DFT results

Formula	Space group	Theory	Total DOS at the Fermi energy calculated with SOC [per eV per atom]
Sr2Zn3Al4Sn	P-4m2	r²SCAN	0.26